According to MS-B86bl, Si (space group No. 206) (+5.4% [001]/[110] shear strain) has an energy difference ΔE with respect to the unstrained lattice of 11.74 meV per atom and a shear component of the stress tensor of 3.810 GPa.
According to PET-MAD-S 1.6 (machine-learned potential), GaN (under biaxial strain of +1% in the (101̄0) plane) has an energy difference ΔE with respect to the unstrained lattice of 2.883 meV per atom and an average of the two in-plane principal stresses (tension taken as positive) of 3.882 GPa.
At the DFT (r2SCAN) level, Cs2AuAs (space group Cmcm) (-1.5% biaxial strain in the (001) plane) shows an energy difference ΔE with respect to the unstrained lattice of 1.993 meV per atom and an average of the two in-plane principal stresses (tension taken as positive) of -0.590 GPa.
According to DFT (PBEsol), KClF₆ (space group No. 148) (+2.25% [112̄0] uniaxial strain) has an energy difference ΔE with respect to the unstrained lattice of 0.281 meV per atom and a uniaxial stress (tension positive) of 0.283 GPa.
According to rVV10, hexagonal La2O3 (space group P-3m1) (+0.8% biaxial strain in the (10-10) plane) has an energy difference ΔE with respect to the unstrained lattice of 0.742 meV per atom and an average of the two in-plane principal stresses (tension taken as positive) of 0.908 GPa.
According to vdW-DF2, Sn₂BaO₃ (space group No. 15) (+1.5% [001]/[010] shear strain) has an energy difference ΔE with respect to the unstrained lattice of 0.257 meV per atom and a shear component of the stress tensor of 0.221 GPa.
At the DFT (r2SCAN) level, ordered Ge₀.₅Si₂.₅N₄ (space group No. 216) (+1.6% axial strain along [111] at fixed cross-section) shows an energy difference ΔE with respect to the unstrained lattice of 5.018 meV per atom and a uniaxial stress (tension positive) of 11.68 GPa.
According to vdW-DF3-opt2, ZrSr₆O₈ (space group No. 225) (+4.5% [111] uniaxial strain) has an energy difference ΔE with respect to the unstrained lattice of 14.93 meV per atom and a uniaxial stress (tension positive) of 6.357 GPa.
At the PET-OMat-S (machine-learned potential) level, Sn₂CdPbSe₄ (space group No. 12) (under biaxial strain of +1.5% in the (010) plane) shows an energy difference ΔE with respect to the unstrained lattice of 2.542 meV per atom and an average of the two in-plane principal stresses (tension taken as positive) of 0.984 GPa.
At the DFT (PBEsol) level, Ti₃La₄O₁₂ (space group No. 148) (biaxially strained by +2.25% in the (0001) plane, cell otherwise fixed) shows an energy difference ΔE with respect to the unstrained lattice of 15.37 meV per atom and an average of the two in-plane principal stresses (tension taken as positive) of 8.645 GPa.
At the DFT-LDA level, SnGe3Si6 (space group R3m) (+2.4% biaxial strain in the (0001) plane) shows an energy difference ΔE with respect to the unstrained lattice of 13.18 meV per atom and an average of the two in-plane principal stresses (tension taken as positive) of 3.864 GPa.
According to DFT-LDA, B₂AsSb (space group No. 160) (-3% [11̄00] uniaxial strain) has an energy difference ΔE with respect to the unstrained lattice of 11.68 meV per atom and a uniaxial stress (tension positive) of -8.031 GPa.
At the PET-OMat-S (machine-learned potential) level, ZrTa2Rh9 (space group P-3m1) (-2% uniaxial strain along [11-20]) shows an energy difference ΔE with respect to the unstrained lattice of 7.318 meV per atom and a uniaxial stress (tension positive) of -8.079 GPa.
According to MACE-MPA-0 (machine-learned potential), TaP (space group No. 109) (under biaxial strain of +1.6% in the (001) plane) has an energy difference ΔE with respect to the unstrained lattice of 9.588 meV per atom and an average of the two in-plane principal stresses (tension taken as positive) of 6.097 GPa.
At the SevenNet-l3i5 (machine-learned potential) level, Ca₂N₂S (space group No. 15) (+0.8% [010] uniaxial strain) shows an energy difference ΔE with respect to the unstrained lattice of 0.123 meV per atom and a uniaxial stress (tension positive) of 0.286 GPa.
At the r²SCAN+D4 level, Ca₃SiO (space group No. 74) (-2.4% [010] uniaxial strain) shows an energy difference ΔE with respect to the unstrained lattice of 5.090 meV per atom and a uniaxial stress (tension positive) of -3.365 GPa.
According to DFT (r2SCAN), AlGaScN₃ (space group No. 107) (-0.8% [001] uniaxial strain) has an energy difference ΔE with respect to the unstrained lattice of 0.582 meV per atom and a uniaxial stress (tension positive) of -2.250 GPa.
At the PET-MAD-S 1.6 (machine-learned potential) level, AlSc₂N₃ (space group No. 139) (+2.25% axial strain along [001] at fixed cross-section) shows an energy difference ΔE with respect to the unstrained lattice of 5.894 meV per atom and a uniaxial stress (tension positive) of 7.634 GPa.
According to MACE-MPA-0 (machine-learned potential), AlAgS₂ (space group No. 156) (+2.25% [0001]/[112̄0] shear strain) has an energy difference ΔE with respect to the unstrained lattice of 0.569 meV per atom and a shear component of the stress tensor of 0.413 GPa.
At the CHGNet 0.3.0 (machine-learned potential) level, RuLiF₆ (space group No. 149) (under biaxial strain of +3% in the (112̄0) plane) shows an energy difference ΔE with respect to the unstrained lattice of 2.905 meV per atom and an average of the two in-plane principal stresses (tension taken as positive) of 1.124 GPa.
At the PET-OMat-S+D3(BJ) (machine-learned potential) level, NbCrSr₂O₆ (space group No. 12) (+3% axial strain along [010] at fixed cross-section) (remark: not the ground state) shows an energy difference ΔE with respect to the unstrained lattice of 9.460 meV per atom and a uniaxial stress (tension positive) of 7.873 GPa.
According to MACE-MPA-0 (machine-learned potential), CaS (space group No. 194) (+0.5% [112̄0] uniaxial strain) has an energy difference ΔE with respect to the unstrained lattice of 0.143 meV per atom and a uniaxial stress (tension positive) of 0.388 GPa.
At the WC level, beta-Ga₂O₃ (space group No. 12) (-1% [010] uniaxial strain) shows an energy difference ΔE with respect to the unstrained lattice of 0.868 meV per atom and a uniaxial stress (tension positive) of -2.561 GPa.
According to DFT (PBEsol), zincblende CdS (space group No. 216) (+1.5% [110]/[001] shear strain) has an energy difference ΔE with respect to the unstrained lattice of 0.456 meV per atom and a shear component of the stress tensor of 0.392 GPa.